Formula & System & Functional & Remark & Free-surface segregation energy from an interstitial site in bulk TiSi2 (negative if bound) (solute on the TiSi2 fracture surface) [eV] \\
\hline
interstitial N at the coherent interface of C54 TiSi2(001) with O-terminated α-quartz SiO2(0001) & one solute atom per 0.59 nm², matched at 1:1 surface cells, rotated by 0.1°, SiO2 strained by -2.9% and -3.4%, with a the shortest axis and c the longest & r2SCAN & not checked against measurements; an idealized interface, with no sites tried inside the SiO2; the host has moments that may be an artifact; the conductor would break within itself first; the fracture surfaces are metastable; the bare oxygen-rich face may have a lower form & -2.56 \\